NbMo7 (P4/mmm, #123) by DFT-r2SCAN → unit-cell parameter a 4.480 Å, unit-cell parameter c 6.354 Å, ρ 9.957 g/cm³, mean nearest-neighbour distance 2.741 Å, minimum distance from Mo to its nearest neighbors 2.737 Å, maximum distance from Mo to its first-shell neighbors 2.755 Å